RhGaO3 (R-3)
functional: r2SCAN
density ρ: 7.19 g cm⁻³
cohesive energy: 4.79 eV atom⁻¹

InNaO2 (R-3m)
functional: r2SCAN+rVV10
density ρ: 5.77 g cm⁻³
decomposition energy ΔEd (compound minus competing phases): -181 meV/atom
cohesive energy: 4.30 eV atom⁻¹

ZrCuSiAs-type ZnLaAsO
functional: r2SCAN
density ρ: 6.43 g cm⁻³
decomposition energy ΔEd (compound minus competing phases): -132 meV/atom
cohesive energy: 4.86 eV atom⁻¹

RbCl5 (I4/mmm)
functional: r2SCAN+rVV10
density ρ: 2.23 g cm⁻³
decomposition energy ΔEd (compound minus competing phases): 102 meV/atom
cohesive energy: 2.07 eV atom⁻¹

SmTaO4 (P2/c)
functional: r2SCAN
density ρ: 8.52 g cm⁻³
decomposition energy ΔEd (compound minus competing phases): -69 meV/atom
lab value: SmTaO4 (C2/c): density 8.55 g/cm³ (X-ray diffraction)

BiO4I (P21)
functional: r2SCAN
density ρ: 6.60 g cm⁻³
decomposition energy ΔEd (compound minus competing phases): 76 meV/atom
cohesive energy: 3.20 eV atom⁻¹

ULi2O4 (C2/m)
functional: r2SCAN
density ρ: 5.96 g cm⁻³
decomposition energy ΔEd (compound minus competing phases): 21 meV/atom
cohesive energy: 5.75 eV atom⁻¹

Hg2Ba4P (P4/mmm)
functional: r2SCAN
density ρ: 6.27 g cm⁻³
cohesive energy: 2.50 eV atom⁻¹

ordered Cs0.5Li0.5N3 (Cmcm)
functional: r2SCAN+rVV10
density ρ: 2.50 g cm⁻³
decomposition energy ΔEd (compound minus competing phases): 70 meV/atom
cohesive energy: 4.08 eV atom⁻¹

RhLaSb (Pnma)
functional: r2SCAN+rVV10
density ρ: 8.68 g cm⁻³
decomposition energy ΔEd (compound minus competing phases): -21 meV/atom
cohesive energy: 5.39 eV atom⁻¹
D(EF): 0.74 per eV per atom

cubic SnNb3
functional: PBEsol
density ρ: 9.08 g cm⁻³
D(EF): 1.86 per eV per atom
lab value: density 8.92 g/cm³ (Cr3Si type, from X-ray cell, X-ray density)

PaP2S6 (R-3)
functional: r2SCAN
density ρ: 3.71 g cm⁻³
decomposition energy ΔEd (compound minus competing phases): 152 meV/atom
cohesive energy: 4.15 eV atom⁻¹

BiReNb4Ti2 (Pmmm)
functional: r2SCAN
density ρ: 10.02 g cm⁻³
decomposition energy ΔEd (compound minus competing phases): 104 meV/atom
cohesive energy: 5.72 eV atom⁻¹
D(EF): 0.72 per eV per atom

MoNbCsO6 (Cc)
functional: r2SCAN
density ρ: 4.85 g cm⁻³
decomposition energy ΔEd (compound minus competing phases): -27 meV/atom
cohesive energy: 5.84 eV atom⁻¹

Pb3As2O8 (R-3m)
functional: r2SCAN+rVV10
density ρ: 8.07 g cm⁻³
decomposition energy ΔEd (compound minus competing phases): 14 meV/atom
cohesive energy: 4.42 eV atom⁻¹
lab value: Pb3As2O8 (phase not stated): density 7.8 g/cm³

AgPr3O6 (P-1)
functional: r2SCAN
density ρ: 6.77 g cm⁻³
decomposition energy ΔEd (compound minus competing phases): -10 meV/atom

PbCl2 (P-62m)
functional: r2SCAN+rVV10
density ρ: 6.15 g cm⁻³
cohesive energy: 3.35 eV atom⁻¹
lab value: PbCl2 (Pnma): density 5.8053 g/cm³ (288 K), cohesive energy 797.8 kJ/mol (298 K)

Au3Cs3P2 (R-3m)
functional: r2SCAN+rVV10
density ρ: 6.99 g cm⁻³
cohesive energy: 3.21 eV atom⁻¹

Na2N2O5 (C2)
functional: PBEsol
density ρ: 2.16 g cm⁻³

MgKHF2 (P-3m1)
functional: r2SCAN+rVV10
density ρ: 2.73 g cm⁻³
decomposition energy ΔEd (compound minus competing phases): 9 meV/atom
cohesive energy: 3.90 eV atom⁻¹

Hf2N2S (P63/mmc)
functional: r2SCAN
density ρ: 9.75 g cm⁻³
decomposition energy ΔEd (compound minus competing phases): -143 meV/atom
cohesive energy: 7.05 eV atom⁻¹

GaB2F7 (P1)
functional: r2SCAN+D4
density ρ: 2.68 g cm⁻³

Bi2RhBa6 (P-62m)
functional: r2SCAN+rVV10
density ρ: 6.29 g cm⁻³
decomposition energy ΔEd (compound minus competing phases): 85 meV/atom
cohesive energy: 3.39 eV atom⁻¹
D(EF): 0.87 per eV per atom

Al2ScLuO6 (P-3m1)
functional: r2SCAN
density ρ: 5.68 g cm⁻³
decomposition energy ΔEd (compound minus competing phases): 74 meV/atom
cohesive energy: 6.80 eV atom⁻¹

BaAg4As2 (Cmmm), no spin
functional: r2SCAN
density ρ: 7.84 g cm⁻³
cohesive energy: 3.15 eV atom⁻¹
D(EF): 0.286 per eV per atom

rock-salt CdSe
functional: r2SCAN+rVV10
density ρ: 7.02 g cm⁻³
decomposition energy ΔEd (compound minus competing phases): 63 meV/atom
cohesive energy: 2.67 eV atom⁻¹
D(EF): 0.05 per eV per atom
lab value: CdSe (P63mc): density 5.66 g/cm³, cohesive energy 484 kJ/mol (heats of formation)

Hf4N5 (I4/m)
functional: PBE
density ρ: 11.37 g cm⁻³
decomposition energy ΔEd (compound minus competing phases): 8 meV/atom
cohesive energy: 7.37 eV atom⁻¹
D(EF): 0.17 per eV per atom

Ga3NiCaGe (I4mm)
functional: r2SCAN
density ρ: 6.01 g cm⁻³
decomposition energy ΔEd (compound minus competing phases): 75 meV/atom
cohesive energy: 3.61 eV atom⁻¹
D(EF): 0.30 per eV per atom

SrCaIBr3 (P21)
functional: r2SCAN+rVV10
density ρ: 4.21 g cm⁻³
decomposition energy ΔEd (compound minus competing phases): 24 meV/atom
cohesive energy: 3.91 eV atom⁻¹

Rh2Sn (Pnma)
functional: r2SCAN
density ρ: 11.42 g cm⁻³
decomposition energy ΔEd (compound minus competing phases): -12 meV/atom
cohesive energy: 5.09 eV atom⁻¹
D(EF): 0.55 per eV per atom

Na2LiAg3Bi2 (P6/mmm)
functional: r2SCAN+rVV10
density ρ: 5.02 g cm⁻³
decomposition energy ΔEd (compound minus competing phases): 275 meV/atom
cohesive energy: 2.33 eV atom⁻¹
D(EF): 0.15 per eV per atom

TiNa2Se3 (C2/m)
functional: r2SCAN+rVV10
density ρ: 4.15 g cm⁻³
decomposition energy ΔEd (compound minus competing phases): -23 meV/atom
cohesive energy: 3.90 eV atom⁻¹